According to optB88-vdW, trigonal Y$_{3}$Sb$_{2}$S (P$\bar{3}$m1, no. 164) has a DOS near E$_{F}$ (about ±0.2 eV) of 0.297 states/eV per atom.
At the r²SCAN level, a sheet of HfTiTe4 (P2/m) (2 layers) shows a DOS near E$_{F}$ (about ±0.2 eV) of 0.271 states/eV per atom.
According to rMS-RPBEl, a 2D sheet of monoclinic WSnS$_{4}$ (Cm, no. 8) (2-layer) has a DOS near E$_{F}$ (about ±0.2 eV) of 0.291 states/eV per atom.
According to r²SCAN, the (100) facet of tetragonal Fe$_{2}$ZnAl (I$\bar{4}$m2, no. 119) (7.2 Å thick film) has a DOS near E$_{F}$ (about ±0.2 eV) of 0.630 states/eV per atom, a spin polarisation in the vicinity of the Fermi level of -43.54 % and a highest spin moment of any atom of 2.972 Bohr magnetons.
According to PBEsol, the (001) surface of Ir5Al6 (Immm) (6.3 Å film) has a DOS near E$_{F}$ (about ±0.2 eV) of 0.372 states/eV per atom.
According to optPBE-vdW, the (110) facet of tetragonal RuIrO$_{4}$ (I4$_{1}$md, no. 109) (8.9 Å thick film) has a DOS near E$_{F}$ (about ±0.2 eV) of 0.778 states/eV per atom.
According to PBEsol, the (101) surface of Th2Ge (I4/mcm) (9.3 Å film) has a DOS near E$_{F}$ (about ±0.2 eV) of 1.064 states/eV per atom.
At the rVV10 level, the (10$\bar{1}$0) facet of hexagonal U$_{2}$Co$_{3}$Si (P6$_{3}$/mmc, no. 194) (8.7 Å thick film) shows a DOS near E$_{F}$ (about ±0.2 eV) of 1.564 states/eV per atom, a spin polarisation in the vicinity of the Fermi level of 17.29 % and a highest spin moment of any atom of 1.306 Bohr magnetons.
According to vdW-DF3-opt1, orthorhombic AgInBi (Immm, no. 71) has a DOS near E$_{F}$ (about ±0.2 eV) of 0.429 states/eV per atom.
According to r²SCAN, monoclinic Ti$_{4}$Mo$_{3}$ (Cm, no. 8) has a DOS near E$_{F}$ (about ±0.2 eV) of 1.084 states/eV per atom.
According to PBEsol, monoclinic In$_{2}$Sn (C2/m, no. 12) has a DOS near E$_{F}$ (about ±0.2 eV) of 0.445 states/eV per atom.
At the r²SCAN level, the (100) facet of tetragonal SrAuZn$_{2}$Sn (I4mm, no. 107) (4.4 Å thick film) shows a DOS near E$_{F}$ (about ±0.2 eV) of 0.333 states/eV per atom.
At the PBEsol level, a (100)-oriented slab of Au$_{3}$CuIn (approximately 8 Å thick, indexed in the ordered unit cell, with Ga on the outermost In sites) shows a DOS near E$_{F}$ (about ±0.2 eV) of 0.332 states/eV per atom.
At the PBEsol level, tetragonal Mg$_{3}$PtPd$_{2}$ (P4/mmm, no. 123) shows a DOS near E$_{F}$ (about ±0.2 eV) of 0.235 states/eV per atom.
According to PBEsol, the (010) facet of orthorhombic NbCoB$_{2}$ (Pnma, no. 62) (7.9 Å thick film) has a DOS near E$_{F}$ (about ±0.2 eV) of 0.595 states/eV per atom.
According to HSE06, the (001) facet of orthorhombic Si$_{3}$C (Cmcm, no. 63) (6.6 Å thick film) has a DOS near E$_{F}$ (about ±0.2 eV) of 0.408 states/eV per atom.
According to r²SCAN, tetragonal NdAuSb$_{2}$ (P4/nmm, no. 129) has a DOS near E$_{F}$ (about ±0.2 eV) of 1.377 states/eV per atom, a spin polarisation in the vicinity of the Fermi level of 71.89 % and a highest spin moment of any atom of 2.950 Bohr magnetons.
At the r²SCAN level, the (110) facet of cubic Mn$_{2}$CoSn (F$\bar{4}$3m, no. 216) (4.2 Å thick film) shows a DOS near E$_{F}$ (about ±0.2 eV) of 0.590 states/eV per atom, a spin polarisation in the vicinity of the Fermi level of -7.41 % and a highest spin moment of any atom of 3.934 Bohr magnetons.
At the v2-sregTM level, orthorhombic Mo$_{3}$GeSi$_{5}$ (Imm2, no. 44) shows a DOS near E$_{F}$ (about ±0.2 eV) of 0.080 states/eV per atom.
According to HSE06, the (110) surface of Sc5Rh4Sn (P4/mmm) (8.9 Å film) has a DOS near E$_{F}$ (about ±0.2 eV) of 0.549 states/eV per atom.
According to vdW-DF3-opt2, the (100) facet of tetragonal TiNbSb (I4mm, no. 107) (8.8 Å thick film) has a DOS near E$_{F}$ (about ±0.2 eV) of 0.984 states/eV per atom.
According to LDA, the (110) surface of Hf3RuPd2 (P4/mmm) (6.8 Å film) has a DOS near E$_{F}$ (about ±0.2 eV) of 0.822 states/eV per atom.
At the r2SCAN+SOC level, the (100) surface of SrRuIrGa2 (I-4m2) (8.5 Å film) shows a DOS near E$_{F}$ (about ±0.2 eV) of 0.700 states/eV per atom.
According to HSE06, the (100) facet of monoclinic Hf$_{6}$C$_{3}$N$_{2}$O (C2/m, no. 12) (6.8 Å thick film) has a DOS near E$_{F}$ (about ±0.2 eV) of 0.155 states/eV per atom.
At the PBEsol level, the (11$\bar{2}$0) facet of trigonal PdAuNiSn$_{2}$ (P3m1, no. 156) (4.4 Å thick film) shows a DOS near E$_{F}$ (about ±0.2 eV) of 0.578 states/eV per atom.
According to PBEsol, the (100) surface of EuOBr (P4/nmm) (9.9 Å film) has a DOS near E$_{F}$ (about ±0.2 eV) of 1.837 states/eV per atom, a spin polarisation in the vicinity of the Fermi level of 99.97 % and a highest spin moment of any atom of 6.128 Bohr magnetons.
According to r²SCAN, the (110) facet of cubic ZrRuRhGa (F$\bar{4}$3m, no. 216) (6.6 Å thick film) has a DOS near E$_{F}$ (about ±0.2 eV) of 0.614 states/eV per atom.
According to PBEsol, the (111) surface of Pd3Ag (Pm-3m) (11.3 Å film) (remark: doubtful) has a DOS near E$_{F}$ (about ±0.2 eV) of 1.151 states/eV per atom.
According to PBEsol, the (110) facet of monoclinic NiSn$_{6}$Bi (C2/m, no. 12) (10.3 Å thick film) has a DOS near E$_{F}$ (about ±0.2 eV) of 0.499 states/eV per atom.
According to PBEsol, a (100)-oriented slab of ScHfSn (film thickness ca. 8 Å, Miller indices {110} in the underlying tetragonal lattice, Zr substitution at the outermost Sc positions) has a DOS near E$_{F}$ (about ±0.2 eV) of 1.137 states/eV per atom.
At the PBEsol level, tetragonal BaMgAg (I4/mmm, no. 139) shows a DOS near E$_{F}$ (about ±0.2 eV) of 0.755 states/eV per atom.
According to r²SCAN, the (11$\bar{2}$0) facet of hexagonal CaYPd$_{4}$Al$_{2}$ (P$\bar{6}$m2, no. 187) (6.5 Å thick film) has a DOS near E$_{F}$ (about ±0.2 eV) of 0.505 states/eV per atom.